Calculations on HfTiN2 (R3m) with PET-OMAD-S (machine-learned potential) yield a bulk modulus of 195 GPa. Calculations on monoclinic Y2HfGeO7 (#8) with SevenNet-0 (machine-learned potential) yield a bulk modulus of 107 GPa. Calculations on trigonal ordered In0.25Ga0.75Te (#156) with PET-MAD-S 1.6+D3(BJ) (machine-learned potential) yield a bulk modulus of 28 GPa. Calculations on orthorhombic BaSnHf2O6 (#25) with GGA-PBEsol yield a bulk modulus of 154 GPa. With PET-OMAD-S (machine-learned potential), we obtain for Si3Ge7 (R3m) a bulk modulus of 71 GPa. With MACE-MPA-0 (machine-learned potential), we obtain for rhombohedral AgZn (#166) a bulk modulus of 78 GPa. Calculations on hexagonal ZrMoN2 (#187) with PET-OMAD-S (machine-learned potential) yield a bulk modulus of 277 GPa. With PET-OMAD-S (machine-learned potential), we obtain for monoclinic ordered In0.25Ga0.5Al0.25Sb (#6) a bulk modulus of 47 GPa. Calculations on ZrGe4SiN8 (R3m) with GGA-PBEsol yield a bulk modulus of 229 GPa. When unstrained TiC (NaCl structure, Fm-3m) is measured, the bulk modulus is 242 GPa (from elastic constants). Calculations on cubic TiC (#225) (with the lattice vectors of TiN) with DFT-LDA yield a bulk modulus of 360 GPa. With r2SCAN meta-GGA, we obtain for hexagonal MoPb2 (#180) a bulk modulus of 99 GPa. With MACE-MPA-0 (machine-learned potential), we obtain for half-Heusler LiZnAs (#216) a bulk modulus of 60 GPa.